| compound | symmetry | method | magnetic moment per atom [Bohr magnetons per atom] |
|---|---|---|---|
| LiBC4N4 | P-43m | DFT-HSE06 | 0.00 |